Simulation summary

Q: What does PBE+D3 give for sodium sulfate-V?
A: The theoretical Eg^dir is 5.208 eV.

Task: estimate the r²SCAN result for Al3As2Sb (C222, no. 21).
Answer: electron effective mass 0.21 m0

Task: estimate the WC result for LaAlRu (Imma) (+2.25% biaxial strain in the (001) plane).
Answer: near-Fermi-level density of states (DOS, window half-width ≈ 0.2 eV) 0.634 states/eV per atom

Q: What does PBE+U give for Li2Cr6AgO12 (P-3, no. 147)?
A: The cell parameter a is 9.081 Å and the unit cell dimension c is 2.963 Å.